Simulation summary

Compound & Space group & System & Method & Remark & Result \\
\hline
Ta2Cr2O11 & R-3m & H substituting for O (site 3 of 3), 1 in 22 & r2SCAN & doubtful: it includes the strain energy of another functional's geometry & energy of substitution 3.03 eV \\
La2Zr3Zn2 & R3m & (11-20) surface, 12.7 Å film & r2SCAN & - & surface energy γ 1.21 J m-2 \\